At the RPBE//rev-vdW-DF2 level, CH2CN* dissociation to CHCN* + H* on the HfN(100) surface exposing both Hf and N shows an activation barrier from the adsorbed reactant of 1.38 eV. At the r2SCAN+rVV10//rev-vdW-DF2 level, the reaction Ir(acac)3* → Ir(CH3C(O)CC(CH3)O)(acac)2* + H* on Ir(211) precovered with 5.5 NH per nm² (1.82 nm² cell, acac: acetylacetonate) (remark: the same calculation in rev-vdW-DF2 missed its lab check on clean surfaces' barriers; the layer rearranges into a higher form than its reference, and a lower one may exist; the search may have missed a lower arrangement of the layer) shows an activation barrier from the adsorbed reactant of 0.92 eV and an energy of the transition state less that on the clean surface, both relative to the gas of 2.44 eV. According to rev-vdW-DF2, CH3CH(CH3)OH* → CH3CH(CH3)O* + H* on Ru(0001) precovered with 2.0 CH2CHCHCH2/nm² (lateral cell area: 1.02 nm²) (remark: this method missed its lab check on clean surfaces' barriers) has an activation barrier from the adsorbed reactant of 0.52 eV and an energy of the transition state less that on the clean surface, both relative to the gas of 0.02 eV. At the r2SCAN+rVV10//rev-vdW-DF2 level, the reaction Rh(C2H4)2(Cp)* → Rh(cyclo[CCHCHCHCH])(C2H4)2* + H* on Rh(211) precovered with 7.3 CO per nm² (lateral cell area: 1.78 nm²) (remark: the same calculation in rev-vdW-DF2 missed its lab check on clean surfaces' barriers; an adsorbate's ring lies on the surface, and has nearly left its metal; an adsorbed state may be short-lived; the slab's lower magnetic state isn't used) shows an activation barrier from the adsorbed reactant of 0.49 eV. According to RPBE//rev-vdW-DF2, SiI3OH* → SiI3* + OH* on the Si-terminated (10-11) surface of hexagonal MoSi2 (remark: the surface itself rearranges; the reactant is unbound in this method, so this means little) has an activation barrier from the adsorbed reactant of 1.35 eV. According to optB88-vdW//rev-vdW-DF2, the reaction Al(N(CH3)3)* → Al* + N(CH3)3* on Al/Cu-terminated θ-CuAl2(101) (remark: the same calculation in rev-vdW-DF2 missed its lab check) has an activation barrier from the adsorbed reactant of 0.67 eV. At the optB88-vdW//rev-vdW-DF2 level, Mo(CH2CHCHCH2)3* → Mo(CH2CHCHCH2)2(CH2CHCHCH)* + H* on Mo(110) precovered with 9.1 NH/nm² (lateral cell area: 1.75 nm²) (remark: the same calculation in rev-vdW-DF2 missed its lab check on clean surfaces' barriers; an adsorbed state may be short-lived; the layer has a lower arrangement that the search missed; the barrier may be too low, as DFT didn't follow the whole path) shows an activation barrier from the adsorbed reactant of 0.99 eV. At the RPBE//rev-vdW-DF2 level, the surface step Al(CH3CH(CH2)CH3)Br* → AlBr* + CH3CH(CH2)CH3* on ZrAl3(110) (D023 structure, Al-terminated) shows an activation barrier from the adsorbed reactant of 0.50 eV. According to rev-vdW-DF2, RuCl4* dissociation to RuCl3* + Cl* on the (100) face of Al-terminated RuAl carrying 6.5 CH3 per nm² (lateral cell area: 1.07 nm²) (remark: this method missed its lab check on clean surfaces' barriers; the layer rearranges into a higher form than its reference, and a lower one may exist) has an activation barrier from the adsorbed reactant of 0.31 eV, an energy of the transition state relative to the gas-phase reactant of -2.41 eV and an energy of the transition state less that on the clean surface, both relative to the gas of 3.90 eV. At the r2SCAN+rVV10//rev-vdW-DF2 level, the elementary step AlH(CH3)2* → AlH(CH3)* + CH3* on NiAl(110) (Al/Ni termination) precovered with 7.5 CH3 per nm² (lateral cell area: 0.94 nm²) (remark: the same calculation in rev-vdW-DF2 missed its lab check on clean surfaces' barriers; the layer rearranges into a lower form than its reference; an adsorbed state may be short-lived; the barrier may be far too high, as the path may not begin at the reactant's lowest pose; counts from the reactant's rearranged layer; the top may be too high, as its layer is in a higher form than the reactant's) shows an activation barrier from the adsorbed reactant of 0.77 eV. At the r2SCAN+rVV10//rev-vdW-DF2 level, hydrogen loss from adsorbed SiH3Br (SiH3Br* → SiH2Br* + H*) on the Si/Ti-terminated C54-TiSi2(131) slab with bulk axes a < b < c (remark: the same calculation in rev-vdW-DF2 missed its lab check; it probably has a faster way to split) shows an activation barrier from the adsorbed reactant of 0.01 eV and an energy of the transition state relative to the gas-phase reactant of -1.70 eV. At the RPBE//rev-vdW-DF2 level, IrCl3(ads) → IrCl2(ads) + Cl(ads) on Si-terminated IrSi(011), axes b < a < c, at an Ir precoverage of 19.1 nm⁻² (lateral cell area: 1.57 nm²) (remark: the surface itself rearranges; an adsorbed state may be short-lived; it may split as it lands) shows an activation barrier from the adsorbed reactant of 0.19 eV. According to r2SCAN+rVV10//rev-vdW-DF2, the reaction Ti(CH3CH(CH3)O)* → Ti(CH3CH(CH2)O)* + H* on Si/Ti-terminated Ti5Si3(0001) (remark: the same calculation in rev-vdW-DF2 missed its lab check; run without spin, with rev-vdW-DF2's change with spin added; the program warned about an electronic state) has an activation barrier from the adsorbed reactant of 0.63 eV. According to rev-vdW-DF2, the reaction SiH2F* → SiHF* + H* on Si-terminated ZrSi2(021) (axes c < a < b) (remark: this method missed its lab check) has an activation barrier from the adsorbed reactant of 0.54 eV. According to RPBE//rev-vdW-DF2, the reaction CH3CH2CCH* → CH3CH2CC* + H* on Co/Si-terminated CoSi2(110) has an activation barrier from the adsorbed reactant of 1.80 eV and an energy of the transition state relative to the gas-phase reactant of 0.12 eV. At the optB88-vdW//rev-vdW-DF2 level, CH3CH2CH2C* → CH3CH2CHC* + H*, Al/Cu-terminated η2-CuAl(001), axes b < c < a (remark: the same calculation in rev-vdW-DF2 missed its lab check) shows an activation barrier from the adsorbed reactant of 1.12 eV. At the optB88-vdW//rev-vdW-DF2 level, the reaction CH2CHCH* → CHCHCH* + H* on Al-terminated Ni2Al3(10-11) (remark: the same calculation in rev-vdW-DF2 missed its lab check) shows an activation barrier from the adsorbed reactant of 1.07 eV. At the optB88-vdW//rev-vdW-DF2 level, Ni(CO)4* dissociation to Ni(CO)3* and CO* on Si-precovered, Si-terminated NiSi2(111) (15.6 added atoms/nm²) (lateral cell area: 1.15 nm²) (remark: the same calculation in rev-vdW-DF2 missed its lab check on clean surfaces' barriers) shows an activation barrier from the adsorbed reactant of 0.66 eV, a reverse activation barrier from the separately adsorbed products of 0.58 eV and an energy of the transition state relative to the gas-phase reactant of 0.23 eV.